Formula	System	Theory	Remark	Average Si-N back-bond ICOHP before surface modification (bonds that stay intact, surface Si that receives 1 added Cl) [eV]	Post-modification mean ICOHP of surviving back bonds to N at surface Si bonded to 1 added Cl [eV]
β-Si$_3$N$_4$(0001) terminated by 6.0 OH and 6.0 NH per nm², after substitution of 4.0 OH per nm² by Cl	1.50 nm² cell	r2SCAN+rVV10	from a provisional projection; the starting surface has a lower form	-8.18	-8.18